Calculated properties

When H2O adsorbed on silanol-terminated α-quartz SiO2(0001), 9.7 geminal Si–OH nm⁻² (coverage 0.70 × 10¹⁴ cm⁻², molecular state) is calculated with RPA@PBEsol//r2SCAN+rVV10 (remark: the same calculation in CCSD(T)-corrected RPA+rSE missed its lab check), the ΔE_ads (negative means binding) is -0.37 eV.